Simulation summary

According to PBEsol+DMFT, Ti2GaGe3 (space group Amm2) (+1.6% biaxial strain in the (001) plane) has a calculated band gap of 0.00 eV.
At the DFT (r2SCAN) level, KNaO (space group #64) shows a calculated band gap of 1.79 eV.